Computed values

Compound & Case & Method & Maximum Cl–In–N valence angle [deg] \\
\hline
gaseous InCl3(NHMe2)⁻ & doublet, anion of: trichloro(dimethylamine)indium & ωB97X-D3(BJ) & 85 \\